Calculated properties

Cu (copper), vacancy-mediated silver diffusion on the copper sublattice, path: the lowest for long-range travel
functional: DFT-r2SCAN
remark: the same calculation in PBEsol missed its lab check
lowest eigenvalue of the saddle-point elastic dipole tensor relative to the orientation-averaged ground state (positive for lattice expansion): -1.2 eV
second-largest eigenvalue of the migration dipole tensor P_sad − ⟨Pgs⟩, ground state averaged over its orientations, positive sign for dilation: 0.6 eV
largest principal value of the saddle-point elastic dipole tensor relative to the orientationally averaged ground-state dipole tensor (positive for lattice expansion): 5.9 eV